Ti2Mn2VFeAl2 [P-4m2]; DFT (r2SCAN) (remark: doubtful); magnetic moment per atom 0.99 μB/atom
Mn2CoZn [F-43m]; PBEsol+SOC (remark: doubtful); magnetic moment per atom 0.28 μB/atom
trigonal CsInVCl6 (11-20) [P312, no. 149], 9.8 Å thick; PBEsol+SOC (remark: not the ground state; doubtful: the cells may differ in a second way, such as a distortion that only some of them made, so their differences needn't come from the stated change); magnetic moment per atom 0.26 μB/atom
Co3Ni2O8 [C2/m]; DFT-PBEsol; magnetic moment per atom 0.37 μB/atom
orthorhombic Mn2Rh3Si (010) [Cmmm, no. 65], 6.3 Å thick; DFT-PBEsol; magnetic moment per atom 1.39 μB/atom
tetragonal GdNbO4 (101), 14.2 Å thick; hybrid DFT (HSE06); magnetic moment per atom 1.17 μB/atom
orthorhombic Mn2Fe4GeGa [Amm2, no. 38]; optB88-vdW; magnetic moment per atom 1.21 μB/atom
monoclinic Cs2K2OsO4 [C2/m, no. 12]; hybrid DFT (HSE06); magnetic moment per atom 0.22 μB/atom
tetragonal CoCu2 (001) [I4/mmm, no. 139], 11.0 Å thick; DFT (r2SCAN); magnetic moment per atom 0.61 μB/atom
tetragonal Cr2Mn3Al (110) [P4/mmm, no. 123], 7.9 Å thick; DFT-PBEsol (remark: doubtful); magnetic moment per atom 0.34 μB/atom
rhombohedral MgMnIn4S8 [R3m, no. 160]; DFT-PBEsol (remark: doubtful); magnetic moment per atom 0.35 μB/atom
monoclinic RbTl2Tb3S6 [C2/m, no. 12]; HISS; magnetic moment per atom 1.50 μB/atom